* ScCoC2 (space group P4/nmm): optB88-vdW V/N 10.1 Å³ per atom